Calculated properties

Within r2SCAN, the Mg-Pt-Cu compound Mg2Pt3Cu2 [Cmmm] is found to have a nearest neighbours (Cu–Cu) of 2.31 Å, a nearest neighbours (Mg–Cu) of 2.56 Å, a nearest neighbours (Pt–Cu) of 2.65 Å and a nearest neighbours (Mg–Pt) of 2.78 Å.

the Ru-Ti-Sn compound Ru2TiSn [P4/mmm] was studied in r2SCAN, where its nearest neighbours (Ru–Sn) equals 2.71 Å and its nearest neighbours (Ru–Ti) equals 2.71 Å.

the Nb-V-W-Mo compound NbVWMo [F-43m] was studied in r2SCAN, where its nearest neighbours (Nb–W) equals 2.73 Å and its nearest neighbours (V–Mo) equals 2.73 Å.

Within r2SCAN, AuCu3-type Pd3Pu [Pm-3m] is found to have a nearest neighbours (Pu–Pd) of 2.93 Å.

Within r2SCAN, La3Ge (lanthanum germanide) [Pnma] is found to have a nearest neighbours (La–Ge) of 3.15 Å.

Within r2SCAN, the V-Mo compound V7Mo2 [C2/m] is found to have a nearest neighbours (V–Mo) of 2.57 Å and a nearest neighbours (V–V) of 2.59 Å.

tongbaite (chrome carbide) was studied in r2SCAN, where its nearest neighbours (Cr–C) equals 2.01 Å.

Within r2SCAN, the Ti-Co-Al compound Ti6CoAl2 [P-62m] is found to have a nearest neighbours (Ti–Co) of 2.42 Å and a nearest neighbours (Ti–Al) of 2.75 Å.